First-principles data

Task: estimate the r2SCAN+rVV10 result for In2RuMoSe6 [No. 2].
Answer: volume 24.4 Å³ per atom

Q: What does DFT (r2SCAN) give for the Rh7IrAl8 (21-31) surface [No. 160]?
A: The surface energy is 1.84 J/m².